Simulation summary

We ran WC on Ca₃Bi₃As₂PSeS₂ (P1) (remark: doubtful: it includes the strain energy of another functional's geometry) and found that its alloy formation enthalpy from the Cm parent compounds Ca₃Bi₃As₂PS₃ and Ca₃Bi₃As₂PSe₃ is 2.507 meV/atom.